Simulation summary

* orthorhombic Ti2MoGa3 (Cmmm, #65): r2SCAN minimum Ga–Ga interatomic distance 2.67 Å, minimum molybdenum–gallium bond distance d_min 2.70 Å, minimum titanium–gallium bond distance d_min 2.70 Å
* monoclinic SrIn2I4 (C2/m, #12): r2SCAN+rVV10 minimum In–In interatomic distance 3.21 Å, minimum strontium–iodine bond distance d_min 3.23 Å
* monoclinic CuInW2O8 (C2/c, #15): r2SCAN minimum tungsten–oxygen bond distance d_min 1.80 Å, minimum copper–oxygen bond distance d_min 2.07 Å, minimum indium–oxygen bond distance d_min 2.12 Å
* ZrCoNiAl (F-43m): r2SCAN minimum cobalt–aluminum bond distance d_min 2.64 Å, minimum zirconium–nickel bond distance d_min 2.64 Å
* TaW5 (Cmmm): r2SCAN minimum W–W interatomic distance 2.74 Å, minimum tantalum–tungsten bond distance d_min 2.77 Å
* triclinic Ra2GaHP4O14 (P-1, #2): r2SCAN minimum hydrogen–oxygen bond distance d_min 1.20 Å, minimum phosphorus–oxygen bond distance d_min 1.50 Å, minimum gallium–oxygen bond distance d_min 1.96 Å, minimum radium–oxygen bond distance d_min 2.76 Å
* orthorhombic In3Ga11 (Immm, #71): r2SCAN minimum Ga–Ga interatomic distance 2.57 Å, minimum indium–gallium bond distance d_min 3.09 Å
* monoclinic Cs2RbPuBr6 (P2_1/c, #14): r2SCAN+U minimum plutonium–bromine bond distance d_min 2.87 Å, minimum rubidium–bromine bond distance d_min 3.34 Å, minimum cesium–bromine bond distance d_min 3.65 Å
* rhombohedral Ca3Ag2InAl6 (R-3m, #166): r2SCAN minimum silver–aluminum bond distance d_min 2.68 Å, minimum indium–aluminum bond distance d_min 2.90 Å, minimum calcium–silver bond distance d_min 3.26 Å, minimum calcium–aluminum bond distance d_min 3.29 Å
* orthorhombic V2RuSi (Ama2, #40): r2SCAN minimum V–V interatomic distance 2.30 Å, minimum vanadium–ruthenium bond distance d_min 2.34 Å, minimum ruthenium–silicon bond distance d_min 2.56 Å
* orthorhombic Mo2CrB2 (Immm, #71): r2SCAN minimum B–B interatomic distance 1.81 Å, minimum chromium–boron bond distance d_min 2.13 Å, minimum molybdenum–boron bond distance d_min 2.32 Å
* Gd(SO4)(OH) (P21/c): r2SCAN minimum hydrogen–oxygen bond distance d_min 0.97 Å, minimum sulfur–oxygen bond distance d_min 1.46 Å, minimum gadolinium–oxygen bond distance d_min 2.32 Å
* SrAg2Zn2 (P4/nmm): r2SCAN minimum silver–zinc bond distance d_min 2.58 Å, minimum strontium–silver bond distance d_min 3.45 Å
* tetragonal SrNiPdSi2 (I-4m2, #119): r2SCAN minimum nickel–silicon bond distance d_min 2.40 Å, minimum palladium–silicon bond distance d_min 2.40 Å, minimum strontium–silicon bond distance d_min 3.25 Å
* triclinic AgFe2Br6Cl2 (P-1, #2): r2SCAN+U+rVV10 minimum iron–chlorine bond distance d_min 2.14 Å, minimum iron–bromine bond distance d_min 2.33 Å, minimum silver–bromine bond distance d_min 2.62 Å
* hexagonal Sc4AuC2S (P-6m2, #187): r2SCAN minimum scandium–carbon bond distance d_min 2.30 Å, minimum scandium–sulfur bond distance d_min 2.65 Å, minimum scandium–gold bond distance d_min 2.91 Å
* tetragonal YPdBC (P4/nmm, #129): r2SCAN minimum boron–carbon bond distance d_min 1.47 Å, minimum palladium–boron bond distance d_min 2.25 Å, minimum yttrium–carbon bond distance d_min 2.40 Å
* cubic Zr6RhAu (Pm-3, #200): r2SCAN minimum Zr–Zr interatomic distance 2.70 Å, minimum zirconium–rhodium bond distance d_min 3.05 Å, minimum zirconium–gold bond distance d_min 3.06 Å
* orthorhombic CsZnScF6 (Imma, #74): r2SCAN minimum zinc–fluorine bond distance d_min 1.97 Å, minimum scandium–fluorine bond distance d_min 2.00 Å, minimum cesium–fluorine bond distance d_min 3.08 Å
* orthorhombic Sc6Co5Zn (Immm, #71): r2SCAN minimum scandium–cobalt bond distance d_min 2.70 Å, minimum scandium–zinc bond distance d_min 2.82 Å
* orthorhombic CaV2O(PO4)2 (Pnma, #62): r2SCAN+U minimum phosphorus–oxygen bond distance d_min 1.51 Å, minimum vanadium–oxygen bond distance d_min 1.89 Å, minimum calcium–oxygen bond distance d_min 2.36 Å
* hexagonal CeNiAl (P-62m, #189): r2SCAN minimum nickel–aluminum bond distance d_min 2.55 Å, minimum cerium–nickel bond distance d_min 2.87 Å
* monoclinic NaBaMnCl6 (C2, #5): r2SCAN+U+rVV10 minimum manganese–chlorine bond distance d_min 2.32 Å, minimum sodium–chlorine bond distance d_min 2.67 Å, minimum barium–chlorine bond distance d_min 3.02 Å
* monoclinic Ba2Cu2RhO6 (C2/m, #12): r2SCAN+U minimum copper–oxygen bond distance d_min 1.84 Å, minimum rhodium–oxygen bond distance d_min 1.96 Å, minimum barium–oxygen bond distance d_min 2.66 Å
* tetragonal DyCrO4 (I4_122, #98): r2SCAN+U minimum chromium–oxygen bond distance d_min 1.69 Å, minimum dysprosium–oxygen bond distance d_min 2.30 Å
* NiMnV4O12 (C2): r2SCAN+U minimum vanadium–oxygen bond distance d_min 1.64 Å, minimum nickel–oxygen bond distance d_min 2.03 Å, minimum manganese–oxygen bond distance d_min 2.07 Å
* Hf2ZrCu6 (P6/mmm): r2SCAN minimum Cu–Cu interatomic distance 2.43 Å, minimum hafnium–copper bond distance d_min 2.83 Å, minimum zirconium–copper bond distance d_min 2.85 Å
* orthorhombic CmRuCu (Imma, #74): r2SCAN minimum Cu–Cu interatomic distance 2.51 Å, minimum Ru–Ru interatomic distance 2.63 Å, Cm–Ru nearest-neighbor distance 3.00 Å
* orthorhombic ZrSnSe4 (Pmn2_1, #31): r2SCAN+rVV10 minimum zirconium–selenium bond distance d_min 2.68 Å, minimum tin–selenium bond distance d_min 2.69 Å
* orthorhombic YMg6Cu6 (Immm, #71): r2SCAN minimum Cu–Cu interatomic distance 2.58 Å, minimum magnesium–copper bond distance d_min 2.67 Å, minimum yttrium–magnesium bond distance d_min 3.07 Å
* AmMg2FeH8 (P-3m1): r2SCAN minimum iron–hydrogen bond distance d_min 1.56 Å, minimum magnesium–hydrogen bond distance d_min 1.92 Å, minimum americium–hydrogen bond distance d_min 2.55 Å
* monoclinic Ti3Ni2Pd2Sb4 (Pm, #6): r2SCAN minimum nickel–antimony bond distance d_min 2.50 Å, minimum palladium–antimony bond distance d_min 2.59 Å, minimum titanium–nickel bond distance d_min 2.62 Å, minimum titanium–antimony bond distance d_min 2.68 Å